neon [Fm-3m] | HSE06+D3 (remark: doubtful: two programs disagree under rVV10) | ρ_calc: 1.801 g/cm^3 | mean distance to the closest neighbouring atom: 2.974 Å | unit-cell parameter a: 4.206 Å | mean Ne-site bond distance (CN = 12): 2.974 Å [experiment: a = 4.43 Å (fcc); Ne (fcc, Fm-3m): density 1.51 g/cm³ (4 K)]
W6NiGa [Pm-3], +1.2% biaxial strain in the (110) plane | r2SCAN meta-GGA | ρ_calc: 16.78 g/cm^3 | mean distance to the closest neighbouring atom: 2.544 Å | distance from tungsten to the closest atom in its first coordination shell: 2.466 Å | maximum distance from W to its first-shell neighbors: 3.063 Å | out-of-plane strain normal to (110): -1.010 %
SrIn6Zn4 [P-6m2] | r2SCAN meta-GGA | ρ_calc: 6.838 g/cm^3 | mean distance to the closest neighbouring atom: 2.892 Å | unit-cell parameter a: 8.155 Å | length of lattice vector c: 4.377 Å | mean first-shell distance ⟨R⟩ for the In site: 3.163 Å
LiBrF6 [R-3m] | DFT (PBEsol) | ρ_calc: 2.459 g/cm^3 | mean distance to the closest neighbouring atom: 1.919 Å | unit-cell parameter a: 9.251 Å | length of lattice vector c: 5.489 Å | mean Li-site bond distance (CN = 12): 2.821 Å
Fe4CoPdAu2 [I4/mmm] | DFT (PBEsol) | ρ_calc: 12.31 g/cm^3 | mean distance to the closest neighbouring atom: 2.576 Å | unit-cell parameter a: 3.753 Å | length of lattice vector c: 14.99 Å | mean Au-site bond distance (CN = 12): 2.723 Å
Nb3TaRu4 [P4/mmm] | r2SCAN meta-GGA | ρ_calc: 11.30 g/cm^3 | mean distance to the closest neighbouring atom: 2.711 Å | unit-cell parameter a: 3.036 Å | length of lattice vector c: 13.77 Å | mean Ru-site bond distance (CN = 8): 2.754 Å
CoPtGe8 [C222] | r2SCAN meta-GGA | ρ_calc: 8.258 g/cm^3 | mean distance to the closest neighbouring atom: 2.452 Å | unit-cell parameter a: 5.750 Å | b: 10.21 Å | length of lattice vector c: 5.719 Å | mean Ge-site bond distance (CN = 2): 2.514 Å
Ta6MoCo5 [Immm] | r2SCAN meta-GGA (remark: not the ground state) | ρ_calc: 13.71 g/cm^3 | mean distance to the closest neighbouring atom: 2.665 Å | unit-cell parameter a: 4.389 Å | b: 6.198 Å | length of lattice vector c: 13.15 Å | mean Ta-site bond distance (CN = 14): 2.863 Å
Ge4SO7 [R3] | DFT (PBEsol) | ρ_calc: 6.038 g/cm^3 | mean distance to the closest neighbouring atom: 1.940 Å | unit-cell parameter a: 7.288 Å | length of lattice vector c: 7.795 Å | mean Ge-site bond distance (CN = 7): 2.140 Å
C7H8N4S [P21], at 2 GPa | HSE06+D3 | ρ_calc: 1.701 g/cm^3 | mean distance to the closest neighbouring atom: 1.186 Å | distance from hydrogen to the closest atom in its first coordination shell: 1.025 Å | maximum distance from H to its first-shell neighbors: 1.091 Å | volume change: -13.04 %
V3Ru2 [C2/m] | r2SCAN meta-GGA | ρ_calc: 8.902 g/cm^3 | mean distance to the closest neighbouring atom: 2.553 Å | unit-cell parameter a: 7.266 Å | b: 4.196 Å | length of lattice vector c: 4.973 Å | conventional unit-cell parameter β: 119.1 degrees
TaBAsO [P4/nmm] | r2SCAN meta-GGA | ρ_calc: 8.819 g/cm^3 | mean distance to the closest neighbouring atom: 2.315 Å | unit-cell parameter a: 3.285 Å | length of lattice vector c: 9.863 Å | mean Ta-site bond distance (CN = 4): 2.116 Å